an O vacancy near the interface of orthorhombic HfO2(100) on amorphous Al2O3 (2.8 Å into the orthorhombic HfO2 from interface 2, at a site bonded to 4 Hf) was studied in HISS (remark: one site in one model; shallow levels aren't counted; a nearby site is lower; a lower state of another sort isn't counted), where its thermodynamically stable charge state at EF = E_VBM of orthorhombic HfO₂ equals 2 e and its favored charge state at EF = EC of orthorhombic HfO₂ equals -2 e.
Within TASK, a V_O–NH complex near the o-HfO₂(100)/a-SiO₂ interface (0.7 Å beyond interface 1, inside orthorhombic HfO₂) (remark: one site in one model; shallow levels aren't counted; the passivant doesn't stay bonded at the defect; includes a wider rearrangement of the stack; a more oxidized form may be more stable; its depth differs with its charge) is found to have a thermodynamically stable charge state at EF = E_VBM of orthorhombic HfO₂ of 6 e and a favored charge state at EF = EC of orthorhombic HfO₂ of 0.00 e.